Crystal, Symmetry, System, Method, Remark, Specific surface energy [J/m²]
RbCdGeAs2, P-1, "(010) surface, 15.6 Å film", r²SCAN+SOC, doubtful: it includes the strain energy of another functional's geometry, 0.31